Sc3O4 (space group Pm-3m)
functional: r2SCAN meta-GGA
variation of reflectance R with polarisation at 633 nm: 0 points
mean interband contribution to Im ε between 800 and 2500 nm: 0.1
spectrally averaged (700–1350 nm) volume-normalised absorption of a small nanosphere in water: 51.4 μm² per μm³
spectrally averaged (400–700 nm) volume-normalised absorption of a small nanosphere in water: 8.4 μm² per μm³